DFT results

tetragonal Ag2ZnCl4 in I-42m by DFT-r2SCAN -> harmonic mean of the directional hole effective masses 1.374 m0, Hill-averaged shear modulus GH 1.78 GPa, isotropic Young's modulus in the Voigt–Reuss–Hill (VRH) scheme 5.09 GPa, C11 13.63 GPa, C12 10.89 GPa